Simulation summary

Formula, Space group, Case, Functional, N(E) within ~0.4 eV of EF [states/eV per atom]
PdCoSi, "P4/nmm, No. 129", -, LDA, 0.865
Sn2InSe4, "I-42d, No. 122", -, PBEsol, 0.288
ZrHf2C3, "P-3m1, No. 164", "Zr-site Nb, 12.5% Nb substitution", r2SCAN, 0.142
MgSn4Se5, C2/m, -, PBEsol, 0.079